Calculated properties

[PBE] monoclinic In3Al2P4Sb [No. 8] (remark: doubtful: it includes the strain energy of another functional's geometry): formation energy = -0.31 eV/atom
[PBEsol] tetragonal AuAg9In2 [No. 123]: formation energy = -0.06 eV/atom
[MACE-MPA-0 (machine-learned potential)] trigonal HfSeTe [No. 156], two-dimensional crystal, 1L (remark: doubtful: it includes the strain energy of another functional's geometry): formation energy = -1.10 eV/atom
[LDA] orthorhombic magnesium cobaltite [No. 63]: formation energy = -1.75 eV/atom